Computed values

r²SCAN+rVV10 run on Sr8RhAg2 (C2/m) finished: net spin moment = 0.07 μB per atom
r2SCAN run on V3MoGa2C2 (P3m1) finished: net spin moment = 0.04 μB per atom
r2SCAN run on HfTiMnCo (F-43m) finished: net spin moment = 0.00 μB per atom
r2SCAN run on FeCu6Zn5 (Cmmm) finished: net spin moment = 0.27 μB per atom
r2SCAN run on V3WMn4 (Pmmm) finished: net spin moment = 0.24 μB per atom
r2SCAN run on Ba8Au2Si (Cm) finished: net spin moment = 0.00 μB per atom
r²SCAN+rVV10 run on Cs3Ta2Ni3S8 (C2) finished: net spin moment = 0.19 μB per atom
r²SCAN+rVV10 run on C16H16CuN2S4 (P21/c) finished: net spin moment = 0.03 μB per atom
r2SCAN run on Sr3Cu2RuO9 (P-3m1) finished: net spin moment = 0.00 μB per atom
r2SCAN run on Ti3Rh2Cu (P4/mmm) finished: net spin moment = 0.00 μB per atom
r2SCAN run on CaFe2Ga2C (P4/mmm) finished: net spin moment = 0.00 μB per atom
r2SCAN run on Co3B (Cmcm) finished: net spin moment = 1.07 μB per atom; vs experiment: Co3B (Fe3C type, Pnma): saturation moment per atom = 0.833 μB
r2SCAN run on TaMn3 (P3m1) finished: net spin moment = 0.00 μB per atom
r2SCAN run on RuN2 (Pnnm) finished: net spin moment = 0.00 μB per atom
r2SCAN run on MnSc7Cl12 (R-3) finished: net spin moment = 0.10 μB per atom
r2SCAN run on BaLaZnAmO5 (Fmmm) finished: net spin moment = 0.67 μB per atom